[rev-vdW-DF2] Ta(CH3)2Cl_ad on N-term. ε-TaN(10-11): r(Ta–Cl) within the adsorbate = 2.36 Å